Compound & Space group & Theory & Mean phonon frequency (Pt) [cm-1] & Mean phonon frequency (O) [cm-1] \\
\hline
β-PtO$_2$ & Pnnm & r2SCAN & 206 & 534 \\